First-principles data

Ti-Cu-Al compound TiCuAl₃ (space group P3m1, No. 156), (112̄0)-oriented surface, 6.2 Å thick film | GGA-PBEsol | surface energy: 1.45 J/m^2
hcp Cd (space group P63/mmc), (0001) surface, 15.9 Å film | PET-OMat-S (machine-learned potential) | surface energy: 0.27 J/m^2 [experimental value: Cd (phase not stated): mean surface energy 0.675 J/m² (563 to 573 K)]
(110)-oriented zinc-blende gallium(III) antimonide surface, 13.0 Å thick film | GGA-PBEsol | surface energy: 0.57 J/m^2
CuMgS2 (space group C2/m), (100) surface, 6.7 Å film | GGA-PBEsol | surface energy: 0.46 J/m^2
(112̄0)-oriented Mn₂SbBi surface (space group P6̄m2, No. 187), 4.2 Å thick film | WC (remark: doubtful: it includes the strain energy of another functional's geometry) | surface energy: 0.89 J/m^2
Ta-Ti compound TaTi (space group Pm3̄m, No. 221), (110)-oriented surface, 4.6 Å thick film | rev-vdW-DF2 (remark: doubtful: it includes the strain energy of another functional's geometry) | surface energy: 2.14 J/m^2
TiMoN₂ (titanium molybdenum nitride) (space group P3̄m1, No. 164), (101̄0)-oriented surface, 9.8 Å thick film | GGA-PBEsol | surface energy: 2.21 J/m^2
(010)-oriented Al₂In₂N₃As surface (space group Cm, No. 8), 5.3 Å thick film | GGA-PBEsol | surface energy: 1.07 J/m^2
(100)-oriented rutile molybdenum(IV) oxide surface, 4.7 Å thick film | GGA-PBE (remark: doubtful: the cells may be in different spin or electronic states, so their differences needn't come from the stated change) | surface energy: 1.16 J/m^2
TiNbN₂ (titanium niobium nitride) (space group P3m1, No. 156), (112̄0)-oriented surface, 6.4 Å thick film | GGA-PBEsol (remark: doubtful: it includes the strain energy of another functional's geometry) | surface energy: 1.63 J/m^2
epsilon-Ti2N (space group P42/mnm), (100) surface, 9.9 Å film | WC (remark: doubtful: it includes the strain energy of another functional's geometry) | surface energy: 3.28 J/m^2
α-quartz SiO2 (space group P3221), (0001) surface, 9.1 Å film | r2SCAN+rVV10 (remark: doubtful: it includes the strain energy of another functional's geometry) | surface energy: 2.66 J/m^2 [experimental value: SiO2 (quartz, P3121): mean surface energy 0.78 J/m² (powder)]
HfNbC₂ (hafnium niobium carbide) (space group P6̄m2, No. 187), (112̄0)-oriented surface, 9.6 Å thick film | SevenNet-l3i5 (machine-learned potential) | surface energy: 2.44 J/m^2
TiNbC₂ (titanium niobium carbide) (space group R3̄m, No. 166), (101̄0)-oriented surface, 3.6 Å thick film | r2SCAN+rVV10 (remark: doubtful: it includes the strain energy of another functional's geometry) | surface energy: 3.23 J/m^2
MoFe₂B₄ (molybdenum iron boride) (space group Immm, No. 71), (001)-oriented surface, 12.5 Å thick film | GGA-PBEsol | surface energy: 2.77 J/m^2
Co-Pt-Cu compound CoPt₂Cu (space group Pmmm, No. 47), (110)-oriented surface, 6.5 Å thick film | revPBE (remark: doubtful: it includes the strain energy of another functional's geometry) | surface energy: 1.63 J/m^2
(010)-oriented SnGeSb₂Te₅ surface (space group Cm, No. 8), 6.1 Å thick film | r2SCAN+rVV10 (remark: doubtful: it includes the strain energy of another functional's geometry) | surface energy: 0.25 J/m^2
(001)-oriented B20 RuGe surface, 9.7 Å thick film | r2SCAN+rVV10 (remark: doubtful: it includes the strain energy of another functional's geometry) | surface energy: 2.06 J/m^2
(010)-oriented ordered AlP₀.₅As₀.₅ surface (space group Cm, No. 8), 4.0 Å thick film | r2SCAN meta-GGA (remark: doubtful: it includes the strain energy of another functional's geometry) | surface energy: 0.74 J/m^2
(100)-oriented Mo₂Ti₂CN₃ surface (space group Imm2, No. 44), 7.2 Å thick film | MACE-MPA-0 (machine-learned potential) | surface energy: 2.10 J/m^2
Ca4CTeI2 (space group C2/m), (010) surface, 8.3 Å film | GGA-PBEsol (remark: doubtful: it includes the strain energy of another functional's geometry) | surface energy: 0.54 J/m^2
(010)-oriented Rh2O3(II)-type aluminium oxide surface, 7.2 Å thick film | rigid-ion Morse (force field) | surface energy: 3.13 J/m^2 [experimental value: Al2O3 (phase not stated): mean surface energy 0.905 J/m² (polycrystal)]
SiC (space group R-3m), (11-20) surface, 9.2 Å film | MEAM (force field) | surface energy: 3.39 J/m^2 [experimental value: SiC (hexagonal, P63mc): mean surface energy 3 J/m²]
(010)-oriented ordered BaSi₁.₅Ge₀.₅ surface (space group Imm2, No. 44), 9.4 Å thick film | PET-OMAD-S (machine-learned potential) | surface energy: 0.69 J/m^2